We ran RPBE//r²SCAN+rVV10 on the etch step (*O)2SiF2 + CF2(g) → (*O)SiF2-CF2-*O (CF2 inserting into the Si-O back bond; once the site has reacted with 1 HF) on OH-covered SiO$_2$ (101) surface (α-cristobalite model) with 4.9 (Si-O)3Si-OH groups per nm² (in-plane supercell area: 1.63 nm2) (remark: r2SCAN+rVV10 missed its lab check on barriers) and found that its activation barrier (from the adsorbed state) is 0.82 eV, its transition-state energy (relative to the separated reactants) is 0.72 eV and its reverse barrier is 1.05 eV.
When Cu (copper) in Fm$\bar{3}$m (under uniaxial compression along [100], all other stress components relaxed) is calculated with DFT-PBEsol, the true compressive stress (at 10% compressive strain) is 3.83 GPa and the true compressive stress (at 12% compressive strain) is 3.39 GPa.
We ran optB88-vdW//r²SCAN+rVV10 on the reaction Ru(EtCp)(NC4H4) → Ru(EtCp)* + NC4H4* (Ru(EtCp)(NC4H4) = (ethylcyclopentadienyl)(pyrrolyl)ruthenium) on bare Co(0001) (0.84 nm² cell) (remark: r2SCAN+rVV10 missed its lab check on barriers; crowded by its periodic images; from a constrained structure, not a true saddle; the adsorbed molecule has a nearly broken bond) and found that its activation barrier (from the adsorbed state) is 0.90 eV.
We ran scalar-relativistic LDA on the Cr–Y pair (neutral atoms, isolated) (lowest-energy state found, classical scattering from the repulsive branch, as a function of c.m. collision energy) (remark: not checked against measurements) and found that its momentum-transfer cross section (at 100 eV) is 3.70 Å², its momentum-transfer cross section (at 300 eV) is 2.37 Å², its momentum-transfer cross section (at 1000 eV) is 1.31 Å² and its momentum-transfer cross section (at 3000 eV) is 0.660 Å².
We ran r²SCAN-D4//ωB97X-D3(BJ) on the unimolecular decomposition of RuI$_3$(g) to RuI$_2$(g) and I(g) (remark: not checked against measurements) and found that its bond dissociation energy at 0 K is 1.96 eV.
When the O atom (of those within 4 Å) whose 1s level changes most at interstitial H (charge -1) in amorphous InGaZnO4 of low density (4.75 g/cm³) is calculated with r²SCAN ΔSCF (remark: not checked against measurements; a learned potential made the glass; without the cell's charged background, about 0.2 eV higher per unit of positive charge; some sites aren't minima in HSE06; some sites include a lasting rearrangement of the glass; most sites probably have a lower form), the core-level O 1s binding-energy shift (relative to its element's mean in the defect-free film, mean over the 3 sites where it's bonded to 2 In, 1 Ga and 1 Zn) is -0.01 eV, the core-level O 1s binding-energy shift (relative to its element's mean in the defect-free film, mean over the 4 sites where it's bonded to 2 In and 1 Zn) is -0.77 eV and the core-level O 1s binding-energy shift (relative to its element's mean in the defect-free film, mean over the 7 sites where it's bonded to 1 In, 1 Ga and 1 Zn) is -0.69 eV.
When the gas-phase dissociative ionization e⁻ + POF3 → POF2 + F⁺ + 2 e⁻ is calculated with B2GP-PLYP-D3(BJ)//ωB97X-D3(BJ) (remark: not checked against measurements), the thermochemical threshold energy at 0 K is 23.34 eV.
When wurtzite GaN with Mg on 16.7% of the cation sites and Hf on 16.7% of the cation sites (stress-free, one quasi-random Ga32Mg8Hf8N48 cell) is calculated with DFT-PBEsol (remark: not checked against measurements), the static permittivity perpendicular to c (at fixed strain) is 10.80 and the static permittivity along c (at fixed strain) is 13.09.